Within LDA, a Hf substitutional on Y (14-fold site) in Y5Ir3 in P63/mcm (1 in 20) is found to have a DOS near EF (about ±0.4 eV) of 0.737 states/eV per atom.
Within optPBE-vdW, a Ga substitutional on Si in YRh4Si2 in P42/mnm (1 in 8) is found to have a DOS near EF (about ±0.4 eV) of 0.676 states/eV per atom.
Within rMS-RPBEl, NiCu in Pmma is found to have a DOS near EF (about ±0.4 eV) of 1.346 states/eV per atom.
An In substitutional on Mg in Mg2Ga5 in I4/mmm (1 in 12) was studied in r2SCAN, where its DOS near EF (about ±0.4 eV) equals 0.236 states/eV per atom.